* MnFe2Si (Fm-3m): DFT (PBEsol) density of states within about 0.4 eV of the Fermi level 0.817 states/eV per atom, spin polarisation near the Fermi level 84.45 %, shear modulus (Hill average) 75.40 GPa, Young's modulus (Hill average) 206.6 GPa, elastic constant C11 284.5 GPa, elastic constant C12 254.7 GPa
* Pd2TeSe2S(100) surface (P21), 12.2 Å film: rev-vdW-DF2 calculated band gap 0.0 eV
* copper(II) hexafluorozirconate (CuZrF6) (C2/m), (001) surface plane, 8.3 Å film: HSE06 hybrid DFT (remark: doubtful) largest spin moment on one atom 0.867 μB
* VGa3O7 (R3m), Ge dopant on a Ga site, 1 in 9: r2SCAN meta-GGA net spin moment of the cell 1 μB
* Sc4Y5Mg (P4/mmm): DFT (PBEsol) density of states within about 0.2 eV of the Fermi level 1.631 states/eV per atom, shear modulus (Hill average) 21.00 GPa, Young's modulus (Hill average) 54.60 GPa, elastic constant C11 79.45 GPa, elastic constant C12 17.47 GPa, elastic constant C13 40.98 GPa
* Rh5Ta4, (100)-cut slab, about 8 Å thick ({110} on the underlying cubic axes), with Cu for the outermost Rh: HSE06 hybrid DFT density of states within about 0.2 eV of the Fermi level 0.470 states/eV per atom
* HfTi2TaS2Te5Se (Pm): rVV10 density of states within about 0.4 eV of the Fermi level 0.507 states/eV per atom, energy of mixing from Hf3TaS2Te5Se and Ti3TaS2Te5Se in the Pm structure -11.49 meV/atom
* ramsdellite-type titanium(IV) oxide(100) surface, 4.7 Å film: r2SCAN meta-GGA calculated smallest direct gap 3.702 eV [experiment: bulk TiO2 (anatase, I41/amd): smallest direct gap = 3.5 eV]